Computed values

[r²SCAN] MgV2Rh3 (110) (P4/mmm), 8.0 Å thin film: computed band gap = 0.00 eV